## orthorhombic SrHfO3(001) deposited on cubic FeCo(110)
r2SCAN+rVV10 results
remark: an idealized interface; this method failed its lab check
inverse interface capacitance with relaxed ions: -0.4 m²/F
added equivalent oxide thickness with relaxed ions: -0.1 Å

## monolayer PdSe2 on ZrTe2
r2SCAN+rVV10 results
unrelaxed work of separation: 0.265 J/m²
spacing: 3.268 Å
work function of the contact: 5.019 eV
change of vacuum level on adding the sheet: 0.009 eV

## In0.625Al0.375As0.75Sb0.25/AlAs0.1875Sb0.8125 on GaSb(001)
HSE06 + spin-orbit coupling results
electron barrier from the first layer into the second: 0.763 eV
hole barrier from the first layer into the second: 0.001 eV
computed first layer's gap: 0.676 eV
computed second layer's gap: 1.441 eV

## AlAs0.8125Sb0.1875/GaAs heterostructure on a (001) GaAs substrate
HSE06 + spin-orbit coupling results
electron barrier from the first layer into the second: -0.048 eV
hole barrier from the first layer into the second: -0.183 eV
computed first layer's gap: 1.535 eV
computed second layer's gap: 1.304 eV

## Rh2Ge on c-BN(001)
r²SCAN results
interface energy: 4.28 J/m²

## Ni3B on β-Ga2O3(001)
r²SCAN results
interface energy: 1.83 J/m²

## ZnGa2O4(001) (spinel structure)/Co(0001) interface
r2SCAN+rVV10 results
spacing: 1.74 Å

## bilayer with antimonene on top of PtTe2
r2SCAN+rVV10 results
binding energy: 12.79 meV/Å²
spacing: 3.753 Å
interface dipole: -0.09 eV

## monoclinic MoO2(010) deposited on cubic LaMg(111)
r2SCAN+rVV10 results
work of separation: 3.59 J/m²
shortest distance across: 2.01 Å
contact potential: 3.58 eV

## amorphous HfO2 covered by Pd3Sn
r²SCAN results
remark: a learned potential made the glass; this method failed a lab check: effective work function on HfO₂
effective work function: 4.413 eV

## ReSi on Si(001), with segregated Au
r²SCAN results
interface energy: 1.46 J/m²

## amorphous HfO2 covered by largely disordered CaW, interfacial oxygen 4.5 nm⁻²
r²SCAN results
remark: a learned potential made the glass
work function of the parted electrode: 2.828 eV